First-principles data

Within RPBE on rescaled r2SCAN geometries, brittle cleavage along a (111) sheet of Al solutes occupying Cu lattice sites in Cu (space group Fm-3m) (18.09 Al per nm² or 1 per primitive cell of the plane, neutral cell, cut between atomic planes 2.06 Å apart) (remark: the same calculation in r2SCAN missed its lab check) is found to have a change in relaxed work of separation per Al atom (bulk-to-surface segregation energy, negative if embrittling) of -0.11 eV and a change in relaxed work of separation ΔW_sep/W_sep,0 relative to the pure crystal of -13.8 %.